When Mg₂AgZn (space group Fm3̄m) is calculated with r2SCAN, the elastic constant C44 is 57.17 GPa and the Poisson's ratio (Hill average) is 0.302.
When PtNi₂TeO₆ (space group R3) is calculated with PBE, the elastic constant C44 is 60.58 GPa, the largest spin moment on one atom is 1.545 μB, the Poisson's ratio (Hill average) is 0.354, the longitudinal speed of sound in a polycrystal is 5.186 km/s, the transverse speed of sound in a polycrystal is 2.466 km/s and the elastic Debye temperature is 365.4 K.